Computed values

## bixbyite In2O3 (space group Ia-3), interstitial F, charge -1, no free-carrier scattering, 1e20 defects/cm³
HSE06 (partly with r2SCAN force constants) + T-matrix and Boltzmann transport results
remark: the same calculation in r2SCAN missed its lab check on dopants that give free carriers; the defect's scattering is probably a little low
average phonon-defect scattering rate at 0.5 THz: 0.029 ns⁻¹
average phonon-defect scattering rate at 1 THz: 0.38 ns⁻¹
average phonon-defect scattering rate at 1.5 THz: 1.6 ns⁻¹
average phonon-defect scattering rate at 2 THz: 4.4 ns⁻¹
average phonon-defect scattering rate at 3 THz: 22 ns⁻¹
average phonon-defect scattering rate at 4 THz: 36 ns⁻¹

## wurtzite AlN (space group P63mc), As on Al's site, charge +2, no free-carrier scattering, 1e20 defects/cm³
HSE06 (partly with r2SCAN force constants) + T-matrix and Boltzmann transport results
remark: the same calculation in r2SCAN missed its lab check on dopants that give free carriers; the defect's scattering is probably a little low
average phonon-defect scattering rate at 2 THz: 0.47 ns⁻¹
average phonon-defect scattering rate at 3 THz: 2.8 ns⁻¹
average phonon-defect scattering rate at 4 THz: 11 ns⁻¹
average phonon-defect scattering rate at 6 THz: 94 ns⁻¹
average phonon-defect scattering rate at 8 THz: 82 ns⁻¹
average phonon-defect scattering rate at 12 THz: 82 ns⁻¹